Within GGA-PBEsol, WIr3O8 (C2/m, #12) (-1.5% biaxial strain in the (100) plane) is found to have a density of electronic states g(E) within roughly 0.4 eV on either side of the Fermi level of 0.410 states/eV per atom.
Within GGA-PBE, Sr2TiRuO6 (P4/mmm) is found to have a V/N of 12.3 Å³/atom.